Computed values

| Formula | Space group | System | Theory | Result |
|---|---|---|---|---|
| rhombohedral InGa4P3As2 | R3m, No. 160 | at 1.5 GPa | r2SCAN | lattice constant a 3.953 Å; lattice constant c 48.54 Å; density 4.827 g/cm³; mean distance to the nearest neighbour 2.380 Å; mean distance from the Ga site to its 4 nearest neighbours 2.402 Å |
| tetragonal BaSr2Zn | I4/mmm, No. 139 | - | HSE06 | bulk modulus 14 GPa |
| monoclinic InGaSSe2 | Cc, No. 9 | -1.5% biaxial strain in the (010) plane | r²SCAN+D3(BJ) | lowest optical phonon at the zone centre (negative if imaginary) 50.25 cm⁻¹; mean electronic relative permittivity 6.568; long-wavelength refractive index (mean over directions) 2.563 |
| tetragonal WZnAl2 | I-4m2, No. 119 | -2% biaxial strain in the (001) plane | PET-OMat-S (machine-learned potential) | energy relative to the unstrained cell 13.55 meV/atom; mean in-plane stress, positive in tension -7.719 GPa |